crystal, symmetry, case, measured, method, remark, result
Al1 Ga2 In1 O6, "R-3, #148", +1.5% biaxial strain in the (0001) plane, -, HLE16, -, "⟨ε∞⟩ 3.445; n_avg (long-wavelength limit, mean over directions) 1.856; birefringence n∥ − n⊥ relative to the optic axis -0.162"
Cd1 Mg1 Se1 Te1, "Cc, #9", -, -, r²SCAN, -, "⟨ε∞⟩ 5.656; n_avg (long-wavelength limit, mean over directions) 2.378"
As1 Ca1 Mg1 N3, "P21, #4", -, -, PBEsol, -, "⟨ε∞⟩ 4.985; n_avg (long-wavelength limit, mean over directions) 2.233"
cubic BaZrO3, Pm-3m, +1% uniaxial strain along [001], unstrained BaZrO3 (Pm-3m): electronic permittivity = 4, LDA, -, "⟨ε∞⟩ 4.922; n_avg (long-wavelength limit, mean over directions) 2.219; birefringence n∥ − n⊥ relative to the optic axis -0.004"
Fr1 H3 K1 Rb1, "C2/m, #12", -, -, PBEsol, -, "⟨ε∞⟩ 3.261; n_avg (long-wavelength limit, mean over directions) 1.806"
Ga1 In1 O7 Zn4, "P63/mmc, #194", +3% uniaxial strain along [1-100], -, r2SCAN+D3(BJ)-ATM, -, "⟨ε∞⟩ 4.177; n_avg (long-wavelength limit, mean over directions) 2.044"
As2 Mg2 P1 Sb1 Si2, "C2, #5", -, -, PBEsol, doubtful, "⟨ε∞⟩ 10.98; n_avg (long-wavelength limit, mean over directions) 3.313"
Na8 S3 Se1, "Pm-3m, #221", -, -, PBEsol, -, "⟨ε∞⟩ 3.659; orientation-averaged phonon thermal conductivity at 300 K 3.473 W/m·K; orientation-averaged phonon thermal conductivity at 300 K for isotopically pure material 3.491 W/m·K; n_avg (long-wavelength limit, mean over directions) 1.913; birefringence n∥ − n⊥ relative to the optic axis 0.000"
As3 Ir4 Sb1 Se4, "R3, #146", -, -, PBEsol, -, "⟨ε∞⟩ 17.62; n_avg (long-wavelength limit, mean over directions) 4.197"
Bi1 Cs1 Te2, "R3m, #160", -, -, PBEsol, doubtful, "⟨ε∞⟩ 11.42; orientation-averaged phonon thermal conductivity at 300 K 1.235 W/m·K; lattice thermal conductivity perpendicular to the c axis at 300 K 1.345 W/m·K; phonon thermal conductivity along the c-axis at 300 K 1.015 W/m·K; orientation-averaged phonon thermal conductivity at 300 K for isotopically pure material 1.239 W/m·K; n_avg (long-wavelength limit, mean over directions) 3.379"
La1 O6 Ra2 Sb1, "R-3, #148", -, -, SOGGA, -, "⟨ε∞⟩ 4.471; n_avg (long-wavelength limit, mean over directions) 2.115; birefringence n∥ − n⊥ relative to the optic axis -0.004"
Cs1 In2 O2 Rb1, "Cm, #8", -, -, SOGGA, doubtful, "⟨ε∞⟩ 5.892; n_avg (long-wavelength limit, mean over directions) 2.427"
Ca2 Cd1 O6 Se1, "R-3, #148", -, -, r2SCAN+D3(BJ), -, "⟨ε∞⟩ 4.093; n_avg (long-wavelength limit, mean over directions) 2.023; birefringence n∥ − n⊥ relative to the optic axis -0.026"
Al2 In1 N3, "P3m1, #156", +1.5% biaxial strain in the (10-10) plane, -, AK13, -, "⟨ε∞⟩ 4.947; n_avg (long-wavelength limit, mean over directions) 2.224"
B2 Ga3 P5, "Imm2, #44", -, -, PBEsol, doubtful, "⟨ε∞⟩ 11.02; orientation-averaged phonon thermal conductivity at 300 K 43.43 W/m·K; orientation-averaged phonon thermal conductivity at 300 K for isotopically pure material 45.82 W/m·K; n_avg (long-wavelength limit, mean over directions) 3.319"
Cl4 Hg1 Na2, "Cmmm, #65", -, -, r²SCAN, -, "⟨ε∞⟩ 2.888; n_avg (long-wavelength limit, mean over directions) 1.699"
C4 Si3 Ti1, "P-4m2, #115", -, -, PBEsol, doubtful, "⟨ε∞⟩ 9.895; orientation-averaged phonon thermal conductivity at 300 K 116.8 W/m·K; phonon thermal conductivity along the c-axis at 300 K 55.45 W/m·K; n_avg (long-wavelength limit, mean over directions) 3.146"
Sn1 Sr4 Te5, "I4/mmm, #139", -0.75% uniaxial strain along [001], -, PBEsol, doubtful, "⟨ε∞⟩ 10.69; n_avg (long-wavelength limit, mean over directions) 3.269"
Ba1 N4 Sn2 Sr1, "I-4, #82", -, -, PBEsol, doubtful, "⟨ε∞⟩ 6.801; n_avg (long-wavelength limit, mean over directions) 2.608"
Ge1 Hf1 O7 Si1 Sn1, "P1, #1", -, -, AK13, -, "⟨ε∞⟩ 3.691; n_avg (long-wavelength limit, mean over directions) 1.921"
Al1 Ga4 N5, "I-4, #82", -, "Al0.2Ga0.8N (alloy, P63mc): electronic permittivity = 4.77 (film, in the basal plane, strained on GaN, infrared reflectance fit)", PBEsol, -, "⟨ε∞⟩ 5.640; n_avg (long-wavelength limit, mean over directions) 2.375; birefringence n∥ − n⊥ relative to the optic axis -0.001"
Ba2ZnF6, P-3m1, -0.75% uniaxial strain along [0001], -, N12, -, "⟨ε∞⟩ 2.557; n_avg (long-wavelength limit, mean over directions) 1.599; birefringence n∥ − n⊥ relative to the optic axis -0.001"
Al1 Cs2 H6 Na1, "Fm-3m, #225", -, -, PBEsol, -, "⟨ε∞⟩ 3.895; n_avg (long-wavelength limit, mean over directions) 1.974; birefringence n∥ − n⊥ relative to the optic axis 0.000"
In1 Li1 Pd1 Ti1, "F-43m, #216", -, -, PBEsol, doubtful, "⟨ε∞⟩ 24.82; n_avg (long-wavelength limit, mean over directions) 4.981"
Bi2 Mg1 O6, "P-31m, #162", -, -, EV93, doubtful, "⟨ε∞⟩ 5.304; n_avg (long-wavelength limit, mean over directions) 2.303"
Pb2 S3 Sr1, "P-3m1, #164", -, -, PBEsol, doubtful, "⟨ε∞⟩ 9.428; n_avg (long-wavelength limit, mean over directions) 3.071"
Cs3 In1 O6 Tl2, "C2/m, #12", -, -, r2SCAN+D4, -, "⟨ε∞⟩ 4.811; n_avg (long-wavelength limit, mean over directions) 2.193"
Cd2 Mg2 S1 Se2 Te1, "P1, #1", -, -, PBEsol, -, "⟨ε∞⟩ 6.048; n_avg (long-wavelength limit, mean over directions) 2.459"
B2 Ba2 Ca1 Se4 Te2, "P-1, #2", -, -, PBEsol, -, "⟨ε∞⟩ 6.511; n_avg (long-wavelength limit, mean over directions) 2.552"
Sr2Lu2Cu2SeS5, Cm, -, -, PBEsol, doubtful, "⟨ε∞⟩ 7.252; n_avg (long-wavelength limit, mean over directions) 2.693"
O2 Sr1, "Cmcm, #63", -, -, PBEsol, -, "⟨ε∞⟩ 2.861; n_avg (long-wavelength limit, mean over directions) 1.691"
Pb4 S1 Se4 Sr1, "Immm, #71", -, -, r²SCAN, -, "⟨ε∞⟩ 12.32; n_avg (long-wavelength limit, mean over directions) 3.510"